Calculated properties

KBrI6 (space group C2/m) by DFT-LDA => hole mass (harmonic mean over directions) 1.577 m_e
AlGaNb2O8 (space group Cm, #8) by GLLB-SC (remark: doubtful) => hole mass (harmonic mean over directions) 3.198 m_e
Al4Ga3InN8 (space group P3m1, #156), +0.75% uniaxial strain along [0001] by r²SCAN => hole mass (harmonic mean over directions) 0.805 m_e, energy relative to the unstrained cell 0.724 meV/atom, uniaxial stress, positive in tension 2.647 GPa
Al7P6Sb (space group Cm, #8), +0.75% uniaxial strain along [010] by BEEF-vdW => hole mass (harmonic mean over directions) 0.376 m_e
C10H8N2O2S (space group P-1, #2) by optB88-vdW (remark: doubtful) => hole mass (harmonic mean over directions) 3.429 m_e
C2H8FN4O4P (space group Cc, #9), -0.5% uniaxial strain along [001] by rVV10 (remark: doubtful) => hole mass (harmonic mean over directions) 9.268 m_e
cubic BaO3Zr (space group Pm-3m, #221), -3% biaxial strain in the (110) plane by TM => hole mass (harmonic mean over directions) 1.263 m_e, energy relative to the unstrained cell 29.57 meV/atom, mean in-plane stress, positive in tension -10.88 GPa
β-Mg2O7P2 by mTASK (remark: doubtful) => hole mass (harmonic mean over directions) 2.388 m_e